Compound; System; Functional; Remark; Energy of the initial state relative to the neutral dangling bond alone and H2 in the gas [eV]; Energy of the transition state relative to the neutral dangling bond alone and H2 in the gas [eV]; Energy of the final state relative to the neutral dangling bond alone and H2 in the gas [eV]; Reaction energy from separated reactants to separated products [eV]
Si3≡C• dangling bond near the SiO₂/4H-SiC polar-face interfaces, model 2; 0.8 Å into the 4H-SiC from interface 2, the C face, (000-1), of 4H-SiC against SiO2, total charge 0, reaction: C• + H2 → C-H + H; RPBE; "one path at one site in one model; the same calculation in HSE06 missed its lab check"; 0.33; 0.78; 0.50; 0.29
SiO2 on Si(001) (model 3); Si dangling bond (backed by three Si, a centre of the Pb family) near the interface, 0.9 Å into the Si from interface 1, total charge 0, reaction: Si• + H2 → Si-H + H; RPBE; "one path at one site in one model; the released atom ends up bonded, not free; the same calculation in HSE06 missed its lab check"; 0.31; 1.59; 0.81; 1.31